DFT results

Q: What does GGA-PBEsol give for A15 Nb3Ge in Pm-3n?
A: The mean density of states in a window of roughly ±0.4 eV centred on E<sub>F</sub> is 1.112 states/eV per atom.

Q: What does HISS give for WBC in P2/m (1 + 1 superlattice)?
A: The mean density of states in a window of roughly ±0.4 eV centred on E<sub>F</sub> is 0.224 states/eV per atom.

Task: estimate the r²SCAN+rVV10 result for Nb2Ta2Co6AgIr in R3m (1 + 1 superlattice).
Answer: mean density of states in a window of roughly ±0.4 eV centred on E<sub>F</sub> 1.266 states/eV per atom

Task: estimate the HSE result for the scandium hafnium nitride ScHfN<sub>2</sub> in P4/mmm.
Answer: mean density of states in a window of roughly ±0.4 eV centred on E<sub>F</sub> 0.174 states/eV per atom